Computed values

According to PBE, the (112̄0) facet of ZnInAlS₄ (No. 160) (thickness t = 7.9 Å) has a mean distance to the nearest neighbour of 2.333 Å, a distance between the film's outermost nuclei of 6.556 Å and a shortest distance between two atoms of 2.192 Å.